- BeCdSnSiP<sub>4</sub> (space group I-4): DFT (LDA) (remark: doubtful: it includes the strain energy of another functional's geometry) ΔH<sub>mix</sub> relative to BeCdSn<sub>2</sub>P<sub>4</sub> (I-4) and BeCdSi<sub>2</sub>P<sub>4</sub> (I-4) 29.08 meV per atom